A surface Zr atom (bonded to 6 O, and to Cl of the adsorbate; 1.3 Å below the adsorbate-free surface's top heavy atom; one of 3 alike) beside intact adsorbed TiCl4 on clean m-ZrO2(-111) (adsorbed at a surface density of 0.75 × 10¹⁴ per cm²) was studied in PBEsol ΔSCF on r²SCAN+rVV10 geometries (remark: its lab check passed, but had no case like this; its calibration, in a metal, may not carry over; less sure for a transition metal in a compound), where its core-level Zr 3d5/2 binding energy (from the vacuum level of the adsorbate-free surface, calibrated to one measured line) equals 186.48 eV.